Computed values

Crystal, Space group, Method, Density of states within about 0.2 eV of the Fermi level [states/eV per atom]
W3TiCN3, P4mm, LDA, 0.446